First-principles data

crystal; symmetry; system; method; result; observed
Sc₃InAl₂N₆; Amm2; uniaxial [010] strain of +2.4%; HSE06; average volume per atom 10.8 Å3/atom; -
K₃NaNb₄O₁₂; Im3̄m; -; M11; calculated Eg 8.28 eV; -
Ga₂Al₄N₃As₃; P3m1; uniaxial [11̄00] strain of +0.8%; PBEsol; average volume per atom 16.2 Å3/atom; -
Sn₄SSeTe₂; Cmmm; at p = 2 GPa; r2SCAN; "lattice parameter a 8.628 Å; lattice parameter b 12.18 Å; length of lattice vector c 4.299 Å; theoretical density 6.184 g/cc; average nearest-neighbor distance 3.011 Å; min. Sn–1NN distance 2.964 Å"; -
TaNbS₅; Immm; -; MACE-MPA-0 (machine-learned potential); average volume per atom 25.2 Å3/atom; -
Ba3Sr3Ir3Al2Ga; Cm; -0.8% uniaxial strain along [010]; HSE06; "DOS within ~0.4 eV of EF 0.651 states/eV per atom; strain energy 0.320 meV/atom; tension-positive uniaxial stress -0.339 GPa"; -
Cu₃AuLi₆; C2; -; r2SCAN; average volume per atom 13.7 Å3/atom; -
Cd₃Zn₂Te₄Se; Cm; at p = 3 GPa; HSE06; average volume per atom 29.5 Å3/atom; -
NaCl-type mercury sulfide; -; -; vdW-DF3-opt1; "longitudinal sound speed in the polycrystalline material 3.344 km s⁻¹; speed of sound (shear waves, polycrystal) 1.426 km s⁻¹; ΘD (elastic) 174.6 K"; "HgS (cinnabar, P3121): longitudinal speed of sound = 2.4 km/s, transverse speed of sound = 1.27 km/s; HgS (phase not stated): Debye temperature = 152 K (calorimetric, extrapolated to 0 K)"
ZnSiO3; Pnma; -; HSE06+BSE; "reflectance R at λ = 589 nm 9.867 %; real part of the complex refractive index at 589 nm 1.916"; ZnSiO3 (amorphous): refractive index = 1.65 (at 589 nm)
TiNb₃CrN₅; Imm2; -; HSE06; highest spin magnetic moment among all atomic sites 2.920 μB; -
Ta₃Nb₂Al₆; Cmmm; -; PBEsol+DMFT; "largest local d moment surviving at long times in the paramagnet 0.103 μB; max. instantaneous d moment 1.741 μB; quasiparticle mass enhancement factor m*/mb 1.038"; -
Ga₂Al₂As₃Sb; R3m; in the Ga₂Al₂P₃Sb lattice; r2SCAN; "shear modulus (VRH average) 43.10 GPa; Hill Young's modulus EH 112.4 GPa; second-order elastic constant C11 161.7 GPa; second-order elastic constant C12 65.23 GPa; second-order elastic constant C13 58.23 GPa"; -
CsBH₂F₂; P1; -; SevenNet-l3i5 (machine-learned potential); E_f -1.72 eV per atom; -
ordered ScSi₀.₂₅Ge₀.₇₅; P1̄; P1̄ ordering, 50% unlike pairs; TM; DOS within ~0.4 eV of EF 0.505 states/eV per atom; -
CsRbCdNiF6; F-43m; spins alternating (001) planes; r2SCAN; calculated Eg 3.15 eV; -